DFT results

gaseous Sb(SiMe3)2 (name: bis(trimethylsilyl)antimony) was studied in CCSD(T)//ωB97X-D3(BJ) (remark: not checked against measurements), where its ionization energy without geometry relaxation equals 7.46 eV, its electron affinity at the fixed neutral geometry equals 1.64 eV, its adiabatic electron affinity (EA_a) equals 1.83 eV and its VDE (anion) equals 2.01 eV. the wet-etch step in which aqueous F⁻ breaks the Sc-O bond of the Sc$_2$O$_3$ cluster model Sc(OH)$_2$(H$_2$O)-OSc(OH)$_2$(H$_2$O) (explicit solvation by 3 further H2O, 1 mol dm⁻³ etchant, mechanism in which the metal first coordinates the new ligand) was studied in r²SCAN-D4/SMD//B3LYP-D4 (remark: this method missed its lab check; the metal has fewer neighbors than in many solids, so may react far more easily than its film; the metal may hold too few waters; ωB97M-V's barriers on metals are below measured ones; forms with a further bridge, which can be much lower, were left out), where its activation free energy at 25 °C (largest rise from the reactants or any earlier minimum) equals 39.5 kJ/mol and its log10 of the per-bond transition state theory rate in s⁻¹ at 25 °C in 1 M etchant equals 5.9.